Simulation summary

Crystal, System, Method, Remark, Result
aqueous cleavage of the Si-O bond of SiF2-O in the ring SiF2O(SiH2O)2 (a cluster model of strained SiO2) by acid hydrolysis with H3O⁺, "with 3 extra explicit water molecules and 1 M etchant, via an associative route", r2SCAN-D4/SMD//B3LYP-D4, "this method missed its lab check; in ωB97M-V/SMD it lies below a neighboring minimum, so is no barrier from that side; probably too high, as the hydronium must stay beside the bond", "G(TS1) − G(separated reactants) for Si–O formation at 25 °C 67.1 kJ/mol; TS3 free energy vs. free reactants (H transfer with Si-O bond rupture, 25 °C) 60.8 kJ/mol"
hydrolytic cleavage of the Si–H bond in Si(SiH3)3-H (a cluster representing silicon) in liquid water, "model with 3 extra explicit waters, reacting associatively in pure water", LC-ωPBE-D3(BJ)/SMD//B3LYP-D4, "this method missed its lab check; in ωB97M-V/SMD it lies below a neighboring minimum, so is no barrier from that side", G(TS1) − ΣG(isolated reactants) at 25 °C (Si–O bond formation and 2 H transfers) 126.4 kJ/mol
the aqueous cleavage of the Si-Si bond of Si(SiH3)F2-SiH3 (a cluster model of silicon) by H3PO4, "3 further explicit waters, etchant at 1 mol/L, associative path", r2SCAN-D4/SMD//B3LYP-D4, "this method missed its lab check; in ωB97M-V/SMD it lies below a neighboring minimum, so is no barrier from that side; the vibrations don't confirm a saddle", G(TS1) − G(separated reactants) for Si–O formation at 25 °C 19.5 kJ/mol
water-induced Ge–O bond scission in aqueous Ge(OH)3-OGe(OH)3 (a molecular model of GeO2), "model with 3 extra explicit waters, reacting associatively in pure water", LC-ωPBE-D3(BJ)/SMD//B3LYP-D4, "this method missed its lab check; in ωB97M-V/SMD it lies below a neighboring minimum, so is no barrier from that side", "G(TS1) − G(separated reactants) for Ge–O formation at 25 °C 33.5 kJ/mol; ΔG of TS2 vs. separated reactants (H transfer, 25 °C) 44.0 kJ/mol; free energy of the H-transfer transition state TS3 relative to the isolated reactants at 25 °C 44.2 kJ/mol"